Task: estimate the r2SCAN on r2SCAN+rVV10 geometries result for intact adsorbed O2 on Si$_{0.5}$Ge$_{0.5}$(100)-2×1 with 1 ML of Cl (one on every dimer atom) (0.82 nm⁻² coverage) (remark: one random arrangement of the alloy; at best metastable, as a reacted form is lower; a bond of the surface opens).
Answer: shift of the vacuum level by the adsorbate (relative to the adsorbate-free surface) -0.15 eV

Q: What does r2SCAN on r2SCAN+rVV10 geometries give for intact adsorbed MoF6 on bare InP (110) substrate (0.68 nm⁻² coverage)?
A: The shift of the vacuum level by the adsorbate (relative to the adsorbate-free surface) is 0.45 eV.